First-principles data

Within PBEsol, GaIn3N6Sc2 (C2/m) is found to have a mean electronic dielectric constant ε∞ of 9.545 and a static refractive index n(0) averaged over directions of 3.090.
Ge2MgO6Zn (R3) was studied in PBE, where its mean electronic dielectric constant ε∞ equals 4.047, its static refractive index n(0) averaged over directions equals 2.012 and its refractive index difference ne − no equals -0.070.
Within r2SCAN+D3(BJ)-ATM, γ-N4Si3 is found to have a mean electronic dielectric constant ε∞ of 4.887. Experiment gives N4Si3 (amorphous) an electronic permittivity of 4.2.
ScTaO4 (I-4m2) was studied in PBEsol, where its mean electronic dielectric constant ε∞ equals 4.803, its static refractive index n(0) averaged over directions equals 2.192 and its refractive index difference ne − no equals -0.087.
MgO3Sn (C2/m) was studied in PBE, where its mean electronic dielectric constant ε∞ equals 3.833 and its static refractive index n(0) averaged over directions equals 1.958.
CsF4H2K (I422) was studied in PBEsol, where its mean electronic dielectric constant ε∞ equals 2.039, its static refractive index n(0) averaged over directions equals 1.428 and its refractive index difference ne − no equals -0.012.
Within PBE, GeN4Si2 (Pm) is found to have a mean electronic dielectric constant ε∞ of 4.552 and a static refractive index n(0) averaged over directions of 2.134.
Within LDA, AlBi2O6Sc (R3) is found to have a mean electronic dielectric constant ε∞ of 6.314, a static refractive index n(0) averaged over directions of 2.513 and a refractive index difference ne − no of -0.067.
tetragonal O3SrTi (I4/mcm) was studied in LDA, where its mean electronic dielectric constant ε∞ equals 6.387 and its static refractive index n(0) averaged over directions equals 2.527. In the lab, O3SrTi (cubic perovskite, Pm-3m) shows a refractive index of 2.38 (single crystal, n0). In the lab, O3SrTi (perovskite, Pm-3m) shows an electronic permittivity of 5.2.
Pb3Hf2TiO9 (P3m1) was studied in PBEsol, where its mean electronic dielectric constant ε∞ equals 6.575, its static refractive index n(0) averaged over directions equals 2.564 and its refractive index difference ne − no equals -0.070.
Within PBEsol, B1 CsH is found to have a mean electronic dielectric constant ε∞ of 3.294, a static refractive index n(0) averaged over directions of 1.815 and a refractive index difference ne − no of 0.000. In experiments on CsH (Fm-3m), the refractive index is 1.28 (at 589 nm).
CdMgO3Zn (P3m1) was studied in PBE (remark: doubtful), where its mean electronic dielectric constant ε∞ equals 5.151.
Within PBE, AgBr (F-43m) (remark: doubtful) is found to have a mean electronic dielectric constant ε∞ of 4.562 and a static refractive index n(0) averaged over directions of 2.136. When AgBr (Fm-3m) is measured, the electronic permittivity is 4.6 (table mostly at 300 K) and the refractive index is 2.205 (at 781 nm).
trigonal Bi2Br9Cs3 was studied in PBEsol, where its mean electronic dielectric constant ε∞ equals 4.203, its static refractive index n(0) averaged over directions equals 2.050 and its refractive index difference ne − no equals -0.002.
Within PBE, P2S6Zr (P42/m) is found to have a mean electronic dielectric constant ε∞ of 6.102 and a static refractive index n(0) averaged over directions of 2.470.
Within PBE, AlGaO3 (R32) is found to have a mean electronic dielectric constant ε∞ of 3.810, a static refractive index n(0) averaged over directions of 1.952 and a refractive index difference ne − no of -0.026.